Formula & Symmetry & Theory & Highest Co on-site moment magnitude within atom-centered spheres [μ_B] \\
\hline
K2ZnCoF6 & P4/mmm & HSE06 & 2.64 \\